Calculated properties

Mn2Mo2Cr3Ru in Pmmm, at 3 GPa; GGA-PBEsol (remark: doubtful); V/N: 13 Å³/atom
TiPt9Cu2 in I4/mmm, I4/mmm order with 67% unlike pairs; EAM (force field); V/N: 14 Å³/atom